ordered ZnS$_{0.5}$Te$_{0.5}$ (space group P$\bar{4}$m2) by PBEsol (remark: without LO-TO splitting) => maximum zone-center phonon frequency (no LO-TO splitting) 264 cm-1
MoRu$_{2}$Ni$_{2}$ (space group I4mm), sheared by +4.5% between the [001] and [110] axes by HSE06 => calculated band gap E$_{g}$ 0.00 eV
SnCdS$_{2}$ (space group Pmmm) by optB88-vdW => N(E) within ~0.2 eV of E$_{F}$ 0.166 states/eV per atom, average Fermi velocity 7.532 10⁵ m/s
Al$_{2}$HfN$_{2}$ (space group R$\bar{3}$m), in the unit cell of Sc$_{2}$HfN$_{2}$ by BEEF-vdW => N(E) within ~0.2 eV of E$_{F}$ 0.319 states/eV per atom